Compound; Space group; Case; Method; Remark; Result
4H-SiC; P63mc; magnesium–gallium complex (Mg_Si–Ga_Si), 4H polytype, charge -1, spin 1, on the hexagonal site of Si and the quasi-cubic site of Si, about C1 symmetry, nucleus: Mg with 4 C at 2.06 to 2.16 Å, part of the defect, 2.11 Å from the atom with the most spin; PBEsol on HSE06 geometries; the ground state is unsure; "²⁵Mg NQCC -9.75 MHz; Voronoi spin population of the atom 0.089 electrons"
polar orthorhombic HfO2; Pca21; tantalum–magnesium complex (Ta_Hf–Mg_Hf), charge -2, spin 1/2, about C1 symmetry, nucleus: Mg with 6 O at 2.12 to 2.30 Å, part of the defect, 3.65 Å from the atom with the most spin; HSE06; the electron may be partly the host's own; "²⁵Mg NQCC -5.37 MHz; asymmetry parameter of the electric-field-gradient (EFG) tensor 0.57; Voronoi spin population of the atom 0.000 electrons"
rock-salt MgO; -; lithium–boron complex (Li_Mg–B_Mg), charge +1, spin 1/2, about Cs symmetry, nucleus: Mg with 6 O at 2.00 to 2.20 Å, 2.2 Å from the atom with the most spin; HSE06; HSE06, which gave the structure, may spread the hole too far; "²⁵Mg NQCC 4.91 MHz; asymmetry parameter of the electric-field-gradient (EFG) tensor 0.04; Voronoi spin population of the atom 0.007 electrons; s-orbital spin population in the atom's PAW sphere -0.003 electrons; net p-electron spin within the atom's projector augmented-wave sphere 0.001 electrons; d-orbital spin population in the atom's PAW sphere 0.003 electrons"
α-Al2O3; R-3c; magnesium–magnesium complex (Mg_Al–Mg_Al), charge +1, spin 3/2, about C1 symmetry, nucleus: Mg with 6 O at 1.90 to 2.28 Å, part of the defect, 2.01 Å from the atom with the most spin; HSE06; the ground state is unsure; "²⁵Mg NQCC -8.19 MHz; asymmetry parameter of the electric-field-gradient (EFG) tensor 0.31; Voronoi spin population of the atom 0.003 electrons; s-orbital spin population in the atom's PAW sphere -0.002 electrons; net p-electron spin within the atom's projector augmented-wave sphere -0.001 electrons; d-orbital spin population in the atom's PAW sphere 0.001 electrons"
β-Si3N4; P63/m; Mg on Si's site next to P on Si's site, charge +1, spin 1, about C1 symmetry, nucleus: Mg with 4 N at 1.91 to 1.98 Å, part of the defect, 1.98 Å from the atom with the most spin; DD-PBE0 on HSE06 geometries; -; "²⁵Mg NQCC 4.96 MHz; Voronoi spin population of the atom -0.002 electrons"
α-GaN; -; fluorine–magnesium complex (F_i–Mg_Ga), charge -1, spin 1/2, about Cs symmetry, nucleus: Mg with 1 F at 1.85 Å and 3 N at 2.00 to 2.04 Å, part of the defect, 2.88 Å from the atom with the most spin; HSE06; -; "²⁵Mg NQCC 23.4 MHz; asymmetry parameter of the electric-field-gradient (EFG) tensor 0.36; Voronoi spin population of the atom 0.002 electrons; s-orbital spin population in the atom's PAW sphere -0.001 electrons"
wurtzite AlN; P63mc; Mg on Al's site next to Zn on Al's site, charge 0, spin 1, about Cs symmetry, nucleus: Mg with 4 N at 2.00 to 2.06 Å, part of the defect, 2.06 Å from the atom with the most spin; HSE06; -; "²⁵Mg NQCC 8.36 MHz; asymmetry parameter of the electric-field-gradient (EFG) tensor 0.64; Voronoi spin population of the atom 0.006 electrons; s-orbital spin population in the atom's PAW sphere -0.002 electrons; net p-electron spin within the atom's projector augmented-wave sphere 0.002 electrons; d-orbital spin population in the atom's PAW sphere 0.003 electrons"
bixbyite In2O3; Ia-3; molybdenum–magnesium complex (Mo_In–Mg_In), charge +1, spin 1/2, on the In site with 6 O at a mean 2.18 Å and the In site with 6 O at a mean 2.19 Å, about C1 symmetry, nucleus: Mg with 5 O at 2.04 to 2.18 Å, part of the defect, 3.45 Å from the atom with the most spin; HSE06; -; "²⁵Mg NQCC 8.28 MHz; asymmetry parameter of the electric-field-gradient (EFG) tensor 0.55; Voronoi spin population of the atom 0.001 electrons"
zinc-blende GaAs; -; vacancy–magnesium complex (V_As–Mg_Ga), charge +1, spin 1/2, about C3v symmetry, nucleus: Mg with 3 As at 2.55 to 2.56 Å, part of the defect, 4.09 Å from the atom with the most spin; r²SCAN on HSE06 geometries; "this charge is never the stable one; not fully relaxed"; "²⁵Mg NQCC 16.6 MHz; Voronoi spin population of the atom 0.127 electrons"
hexagonal BN; -; magnesium–carbon complex (Mg_B–C_B), at the measured lattice, charge -1, spin 1/2, about C1 symmetry, nucleus: Mg with 4 N at 1.88 to 2.23 Å, part of the defect, 2.75 Å from the atom with the most spin; PBEsol on HSE06 geometries; this charge is never the stable one; "²⁵Mg NQCC 9.09 MHz; Voronoi spin population of the atom 0.024 electrons"
monoclinic Ga2O3; -; magnesium–iron complex (Mg_Ga–Fe_Ga), charge +1, spin 3/2, on the Ga site with 6 O at a mean 2.00 Å and the Ga site with 6 O at a mean 2.00 Å, about C1 symmetry, nucleus: Mg with 6 O at 1.97 to 2.20 Å, part of the defect, 3.08 Å from the atom with the most spin; r²SCAN on HSE06 geometries; "the ground state is unsure; the sign means little, as η is near 1"; ²⁵Mg NQCC 8.21 MHz